Simulation summary

r2SCAN meta-GGA gives La2SeS2 (P-3m1, No. 164) a theoretical VBM–CBM gap of 2.5 eV.
r2SCAN meta-GGA gives MnNiBi (F-43m) a maximum on-site magnetic moment of 4.02 μ_B, a μ_0M_s of 0.87 T, a magnitude of the spin polarisation of the Fermi-level density of states of 40 % and an energy advantage of parallel spin alignment over the best alternative arrangement of 131 meV per magnetic atom.
r2SCAN+U gives CaFeO3 (Pnma) a density of states at the Fermi energy of 0.059 per eV per atom.
r2SCAN+rVV10 gives CrO3 (Cm, No. 8) a net spin moment of 0.0 μB/atom.